First-principles data

Formula  System  Functional  Remark  Result
gas-phase reaction MoO2Br2 + cyclo[NHSiH2NHSiH2] → MoO2(cyclo[NSiH2NHSiH2])Br + HBr  second reactant: a molecular model of a silazane ring of two Si; surface modeled: silicon nitride  transition-state theory with Eckart tunneling on r2SCAN-D4//ωB97X-D3(BJ)  not checked against measurements; a structure keeps a stray imaginary mode  log10 k at 100 °C (high-pressure limit, k in cm³ molecule⁻¹ s⁻¹) -20.7; log10 k at 200 °C (high-pressure limit, k in cm³ molecule⁻¹ s⁻¹) -19.5; log10 k at 300 °C (high-pressure limit, k in cm³ molecule⁻¹ s⁻¹) -18.7; log10 k at 400 °C (high-pressure limit, k in cm³ molecule⁻¹ s⁻¹) -18.1
gas-phase insertion of Ir(acac) into NH3 to form IrH(acac)(NH2)  acac: acetylacetonate  transition-state theory with Eckart tunneling on ωB97M-V//ωB97X-D3(BJ)  this method missed its lab check on rates; in ωB97M-V at 300 °C it's limited by collisions, so only an upper bound; overstated, as the saddle lies below the reactants; may be far slower at low pressure  log10 k at 100 °C (high-pressure limit, k in cm³ molecule⁻¹ s⁻¹) -9.3; log10 k at 200 °C (high-pressure limit, k in cm³ molecule⁻¹ s⁻¹) -9.2; log10 k at 300 °C (high-pressure limit, k in cm³ molecule⁻¹ s⁻¹) -9.2; log10 k at 400 °C (high-pressure limit, k in cm³ molecule⁻¹ s⁻¹) -9.2
the gas-phase ligand exchange Ir(acac)(CO)2 + SiH2Cl2 → IrH(CO)2 + SiHCl2OC(CH3)(CHC(CH3)(O))  acac: acetylacetonate  transition-state theory with Eckart tunneling on PBE0-D3(BJ)//ωB97X-D3(BJ)  not checked against measurements  log10 k at 100 °C (high-pressure limit, k in cm³ molecule⁻¹ s⁻¹) -27.3; log10 k at 200 °C (high-pressure limit, k in cm³ molecule⁻¹ s⁻¹) -24.8; log10 k at 300 °C (high-pressure limit, k in cm³ molecule⁻¹ s⁻¹) -23.1; log10 k at 400 °C (high-pressure limit, k in cm³ molecule⁻¹ s⁻¹) -21.9
gas-phase protolytic ligand exchange between TiCl4 and (CH3)2NNH2 forming Ti(CH3N(CH3)NH)Cl3 and HCl  -  transition-state theory with Eckart tunneling on ωB97M-V//ωB97X-D3(BJ)  this method missed its lab check on rates  log10 k at 100 °C (high-pressure limit, k in cm³ molecule⁻¹ s⁻¹) -16.7; log10 k at 200 °C (high-pressure limit, k in cm³ molecule⁻¹ s⁻¹) -16.3; log10 k at 300 °C (high-pressure limit, k in cm³ molecule⁻¹ s⁻¹) -16.0; log10 k at 400 °C (high-pressure limit, k in cm³ molecule⁻¹ s⁻¹) -15.8
gas-phase silylation MoH2Cp2 + Si2H6 → MoH(SiH3)Cp2 + SiH4  -  transition-state theory with Eckart tunneling on r2SCAN-D4//ωB97X-D3(BJ)  not checked against measurements; a lower saddle may exist  log10 k at 100 °C (high-pressure limit, k in cm³ molecule⁻¹ s⁻¹) -37.1; log10 k at 200 °C (high-pressure limit, k in cm³ molecule⁻¹ s⁻¹) -32.2; log10 k at 300 °C (high-pressure limit, k in cm³ molecule⁻¹ s⁻¹) -29.1; log10 k at 400 °C (high-pressure limit, k in cm³ molecule⁻¹ s⁻¹) -26.8
gas-phase abstraction Ru(EtCp)(dmpd) + H → Ru(cyclo[C(CHCH3)CHCHCHCH])(dmpd) + H2  dmpd: 2,4-dimethylpentadienyl  transition-state theory with Eckart tunneling on PW6B95-D3(BJ)//ωB97X-D3(BJ)  not checked against measurements  log10 k at 100 °C (high-pressure limit, k in cm³ molecule⁻¹ s⁻¹) -12.8; log10 k at 200 °C (high-pressure limit, k in cm³ molecule⁻¹ s⁻¹) -12.4; log10 k at 300 °C (high-pressure limit, k in cm³ molecule⁻¹ s⁻¹) -12.1; log10 k at 400 °C (high-pressure limit, k in cm³ molecule⁻¹ s⁻¹) -11.9
gas-phase abstraction Ru(EtCp)2 + H → Ru(cyclo[C(CH2CH2)CHCHCHCH])(EtCp) + H2  -  transition-state theory with Eckart tunneling on ωB97M-V//ωB97X-D3(BJ)  not checked against measurements  log10 k at 100 °C (high-pressure limit, k in cm³ molecule⁻¹ s⁻¹) -15.7; log10 k at 200 °C (high-pressure limit, k in cm³ molecule⁻¹ s⁻¹) -14.7; log10 k at 300 °C (high-pressure limit, k in cm³ molecule⁻¹ s⁻¹) -14.0; log10 k at 400 °C (high-pressure limit, k in cm³ molecule⁻¹ s⁻¹) -13.5
gas-phase abstraction Rh(acac)(cod) + OH → Rh(CH3C(O)CHC(CH2)O)(cod) + H2O  acac: acetylacetonate, cod: 1,5-cyclooctadiene  transition-state theory with Eckart tunneling on PW6B95-D3(BJ)//ωB97X-D3(BJ)  not checked against measurements; part of the path wasn't followed, so the barrier may be higher; overstated, as the saddle lies below the reactants  log10 k at 100 °C (high-pressure limit, k in cm³ molecule⁻¹ s⁻¹) -13.3; log10 k at 200 °C (high-pressure limit, k in cm³ molecule⁻¹ s⁻¹) -13.4; log10 k at 300 °C (high-pressure limit, k in cm³ molecule⁻¹ s⁻¹) -13.5; log10 k at 400 °C (high-pressure limit, k in cm³ molecule⁻¹ s⁻¹) -13.5
the gas-phase protolysis SiF4 + CH3OH → SiF3OCH3 + HF  -  transition-state theory with Eckart tunneling on ωB97M-V//ωB97X-D3(BJ)  this method missed its lab check on rates  log10 k at 100 °C (high-pressure limit, k in cm³ molecule⁻¹ s⁻¹) -24.2; log10 k at 200 °C (high-pressure limit, k in cm³ molecule⁻¹ s⁻¹) -22.0; log10 k at 300 °C (high-pressure limit, k in cm³ molecule⁻¹ s⁻¹) -20.5; log10 k at 400 °C (high-pressure limit, k in cm³ molecule⁻¹ s⁻¹) -19.4
gas-phase ligand exchange between ZrF4 and SiH2Cl2 to form ZrClF3 and SiH2ClF  -  transition-state theory with Eckart tunneling on PBE0-D3(BJ)//ωB97X-D3(BJ)  not checked against measurements  log10 k at 100 °C (high-pressure limit, k in cm³ molecule⁻¹ s⁻¹) -19.3; log10 k at 200 °C (high-pressure limit, k in cm³ molecule⁻¹ s⁻¹) -18.3; log10 k at 300 °C (high-pressure limit, k in cm³ molecule⁻¹ s⁻¹) -17.5; log10 k at 400 °C (high-pressure limit, k in cm³ molecule⁻¹ s⁻¹) -17.0
the gas-phase oxidative addition MoCl4 + H2O → MoH(OH)Cl4  -  transition-state theory with Eckart tunneling on PW6B95-D3(BJ)//ωB97X-D3(BJ)  the same calculation in ωB97M-V missed its lab check on rates; needs a change of spin, so may be far slower; may be far slower at low pressure  log10 k (k in cm³ molecule⁻¹ s⁻¹, 100 °C, singlet path, high-pressure limit) -42.7; log10 k (k in cm³ molecule⁻¹ s⁻¹, 200 °C, singlet path, high-pressure limit) -36.5; log10 k (k in cm³ molecule⁻¹ s⁻¹, 300 °C, singlet path, high-pressure limit) -32.5; log10 k (k in cm³ molecule⁻¹ s⁻¹, 400 °C, singlet path, high-pressure limit) -29.6
gas-phase reaction WF6 + SiH3OH → W(OSiH3)F5 + HF  second reactant: a molecular model of a lone silanol, in its smallest model; surface modeled: silica  transition-state theory with Eckart tunneling on ωB97M-V//ωB97X-D3(BJ)  not checked against measurements  log10 k at 100 °C (high-pressure limit, k in cm³ molecule⁻¹ s⁻¹) -22.7; log10 k at 200 °C (high-pressure limit, k in cm³ molecule⁻¹ s⁻¹) -21.0; log10 k at 300 °C (high-pressure limit, k in cm³ molecule⁻¹ s⁻¹) -19.8; log10 k at 400 °C (high-pressure limit, k in cm³ molecule⁻¹ s⁻¹) -19.0
gas-phase reaction between VOCl3 and CH3OH yielding the addition product V(CH3O)(OH)Cl3  -  transition-state theory with Eckart tunneling on r2SCAN-D4//ωB97X-D3(BJ)  not checked against measurements; may be far slower at low pressure  log10 k at 100 °C (high-pressure limit, k in cm³ molecule⁻¹ s⁻¹) -25.9; log10 k at 200 °C (high-pressure limit, k in cm³ molecule⁻¹ s⁻¹) -23.6; log10 k at 300 °C (high-pressure limit, k in cm³ molecule⁻¹ s⁻¹) -22.0; log10 k at 400 °C (high-pressure limit, k in cm³ molecule⁻¹ s⁻¹) -20.8
the gas-phase abstraction CuI + H → Cu + HI  -  transition-state theory with Eckart tunneling on CCSD(T)//ωB97X-D3(BJ)  not checked against measurements; in ωB97M-V at 300 °C it's limited by collisions, so only an upper bound; overstated, as the saddle lies below the reactants; the pair may be trapped as a complex; its basis overbinds saddles with such heavy atoms, so the barrier is probably too low  log10 k at 100 °C (high-pressure limit, k in cm³ molecule⁻¹ s⁻¹) -8.7; log10 k at 200 °C (high-pressure limit, k in cm³ molecule⁻¹ s⁻¹) -8.6; log10 k at 300 °C (high-pressure limit, k in cm³ molecule⁻¹ s⁻¹) -8.6; log10 k at 400 °C (high-pressure limit, k in cm³ molecule⁻¹ s⁻¹) -8.6
the gas-phase oxidative addition Pt(CH3)2(cod) + H2O → PtH(CH3)2(cod)(OH)  cod: 1,5-cyclooctadiene  transition-state theory with Eckart tunneling on ωB97M-V//ωB97X-D3(BJ)  this method missed its lab check on rates; may be far slower at low pressure  log10 k at 100 °C (high-pressure limit, k in cm³ molecule⁻¹ s⁻¹) -40.4; log10 k at 200 °C (high-pressure limit, k in cm³ molecule⁻¹ s⁻¹) -34.7; log10 k at 300 °C (high-pressure limit, k in cm³ molecule⁻¹ s⁻¹) -30.9; log10 k at 400 °C (high-pressure limit, k in cm³ molecule⁻¹ s⁻¹) -28.3
protolytic elimination of CH3CHCH2 from Pt(CH2CHCH2)2 + HCOOH to form Pt(CH2CHCH2)(HCOO) in the gas phase  -  transition-state theory with Eckart tunneling on ωB97M-V//ωB97X-D3(BJ)  this method missed its lab check on rates; part of the path wasn't followed, so the barrier may be higher  log10 k at 100 °C (high-pressure limit, k in cm³ molecule⁻¹ s⁻¹) -22.1; log10 k at 200 °C (high-pressure limit, k in cm³ molecule⁻¹ s⁻¹) -20.6; log10 k at 300 °C (high-pressure limit, k in cm³ molecule⁻¹ s⁻¹) -19.5; log10 k at 400 °C (high-pressure limit, k in cm³ molecule⁻¹ s⁻¹) -18.7
the gas-phase ligand exchange SiH3N(CH3)2 + SiCl4 → SiH2ClN(CH3)2 + SiHCl3  -  transition-state theory with Eckart tunneling on PBE0-D3(BJ)//ωB97X-D3(BJ)  not checked against measurements  log10 k at 100 °C (high-pressure limit, k in cm³ molecule⁻¹ s⁻¹) -32.7; log10 k at 200 °C (high-pressure limit, k in cm³ molecule⁻¹ s⁻¹) -29.0; log10 k at 300 °C (high-pressure limit, k in cm³ molecule⁻¹ s⁻¹) -26.6; log10 k at 400 °C (high-pressure limit, k in cm³ molecule⁻¹ s⁻¹) -24.9
the gas-phase silylation ZnCl2 + SiHCl3 → Zn(SiCl3)Cl + HCl  -  transition-state theory with Eckart tunneling on PW6B95-D3(BJ)//ωB97X-D3(BJ)  not checked against measurements  log10 k at 100 °C (high-pressure limit, k in cm³ molecule⁻¹ s⁻¹) -37.7; log10 k at 200 °C (high-pressure limit, k in cm³ molecule⁻¹ s⁻¹) -32.4; log10 k at 300 °C (high-pressure limit, k in cm³ molecule⁻¹ s⁻¹) -29.0; log10 k at 400 °C (high-pressure limit, k in cm³ molecule⁻¹ s⁻¹) -26.5
TaCl5 + SiH4 → Ta(SiH3)Cl4 + HCl (silylation, gas phase)  -  transition-state theory with Eckart tunneling on PW6B95-D3(BJ)//ωB97X-D3(BJ)  not checked against measurements  log10 k at 100 °C (high-pressure limit, k in cm³ molecule⁻¹ s⁻¹) -32.4; log10 k at 200 °C (high-pressure limit, k in cm³ molecule⁻¹ s⁻¹) -28.1; log10 k at 300 °C (high-pressure limit, k in cm³ molecule⁻¹ s⁻¹) -25.3; log10 k at 400 °C (high-pressure limit, k in cm³ molecule⁻¹ s⁻¹) -23.3
gas-phase reaction H2O + cyclo[OSiH2OSiH2OSiH2OSiH2] → HOSiH2OSiH2OSiH2OSiH2OH  second reactant: a molecular model of a siloxane ring of four Si; surface modeled: silica  transition-state theory with Eckart tunneling on CCSD(T)//ωB97X-D3(BJ)  not checked against measurements  log10 k at 100 °C (high-pressure limit, k in cm³ molecule⁻¹ s⁻¹) -30.0; log10 k at 200 °C (high-pressure limit, k in cm³ molecule⁻¹ s⁻¹) -26.5; log10 k at 300 °C (high-pressure limit, k in cm³ molecule⁻¹ s⁻¹) -24.2; log10 k at 400 °C (high-pressure limit, k in cm³ molecule⁻¹ s⁻¹) -22.5
protolytic elimination of HF from WF6 + H2O2 to form W(OOH)F5 in the gas phase  -  transition-state theory with Eckart tunneling on PBE0-D3(BJ)//ωB97X-D3(BJ)  the same calculation in ωB97M-V missed its lab check on rates  log10 k at 100 °C (high-pressure limit, k in cm³ molecule⁻¹ s⁻¹) -24.9; log10 k at 200 °C (high-pressure limit, k in cm³ molecule⁻¹ s⁻¹) -22.6; log10 k at 300 °C (high-pressure limit, k in cm³ molecule⁻¹ s⁻¹) -21.0; log10 k at 400 °C (high-pressure limit, k in cm³ molecule⁻¹ s⁻¹) -19.9
the gas-phase reaction HfCpCl3 + C6H5OH → Hf(OC6H5)CpCl2 + HCl  second reactant: a molecular model of a phenolic hydroxyl; surface modeled: an oxidised carbon mask, or a resist  transition-state theory with Eckart tunneling on PBE0-D3(BJ)//ωB97X-D3(BJ)  not checked against measurements  log10 k at 100 °C (high-pressure limit, k in cm³ molecule⁻¹ s⁻¹) -19.4; log10 k at 200 °C (high-pressure limit, k in cm³ molecule⁻¹ s⁻¹) -18.8; log10 k at 300 °C (high-pressure limit, k in cm³ molecule⁻¹ s⁻¹) -18.4; log10 k at 400 °C (high-pressure limit, k in cm³ molecule⁻¹ s⁻¹) -18.1
gas-phase abstraction reaction of H atoms with Zn(CH3)2 to give Zn(CH2)(CH3) and H2  -  transition-state theory with Eckart tunneling on ωB97M-V//ωB97X-D3(BJ)  -  log10 k at 100 °C (high-pressure limit, k in cm³ molecule⁻¹ s⁻¹) -15.0; log10 k at 200 °C (high-pressure limit, k in cm³ molecule⁻¹ s⁻¹) -14.1; log10 k at 300 °C (high-pressure limit, k in cm³ molecule⁻¹ s⁻¹) -13.4; log10 k at 400 °C (high-pressure limit, k in cm³ molecule⁻¹ s⁻¹) -12.9
gas-phase ligand exchange between RhF6 and Al(CH3)3 to form Rh(CH3)F5 and Al(CH3)2F  -  transition-state theory with Eckart tunneling on ωB97M-V//ωB97X-D3(BJ)  not checked against measurements; in ωB97M-V at 300 °C it's limited by collisions, so only an upper bound; one step's saddle wasn't found in DFT; overstated, as the saddle lies below the reactants; the pair may be trapped as a complex  log10 k at 100 °C (high-pressure limit, k in cm³ molecule⁻¹ s⁻¹) -9.5; log10 k at 200 °C (high-pressure limit, k in cm³ molecule⁻¹ s⁻¹) -9.5; log10 k at 300 °C (high-pressure limit, k in cm³ molecule⁻¹ s⁻¹) -9.4; log10 k at 400 °C (high-pressure limit, k in cm³ molecule⁻¹ s⁻¹) -9.4